Ca4RhPd3 intermetallic (space group P4/mmm), point defect V_Rh^{0}, 32-atom cell, from the pure elements
functional: PET-OMat-S (machine-learned potential)
E_form: 0.1 eV

YSnSe2O (space group P4/nmm), neutral Se-on-Sn antisite, 30-atom cell, from the pure elements
functional: LDA
remark: doubtful: it includes the strain energy of another functional's geometry
E_form: 1.3 eV

CaZn4Si3 (space group P4/mmm), neutral Si interstitial, 32-atom cell, from the pure elements
functional: PBEsol+D3(BJ)
remark: doubtful: it includes the strain energy of another functional's geometry
E_form: 1.7 eV

Li2TlMnBr6 (space group P-1), neutral Li interstitial, 30-atom cell, from the pure elements
functional: HSE06
remark: doubtful: it includes the strain energy of another functional's geometry
E_form: -3.0 eV

Sc10In3Te3 (scandium indium telluride) (space group P-62m), point defect Sc_In^{0}, 32-atom cell, from the pure elements
functional: r2SCAN+rVV10
E_form: 2.4 eV

Hf3C2Si (space group P63/mmc), point defect B_i^{0}, 36-atom cell, from the pure elements
functional: HSE06
remark: doubtful: it includes the strain energy of another functional's geometry
E_form: -0.2 eV

Au3Ag7Zn intermetallic (space group P3), point defect Au_i^{0}, 33-atom cell, from the pure elements
functional: HSE06
remark: doubtful: it includes the strain energy of another functional's geometry
E_form: -0.6 eV

Mg3Y4Ru2 intermetallic (space group P2/m), point defect Ru_Mg^{0} (10-fold site), 36-atom cell, from the pure elements
functional: HSE06
remark: doubtful: it includes the strain energy of another functional's geometry
E_form: 0.2 eV